{"formula": "ordered Li3Sb0.25As0.75", "sg": "Pm-3m, cubic", "xc": "DFT-PBEsol", "remark": "doubtful", "static permittivity": 21.7}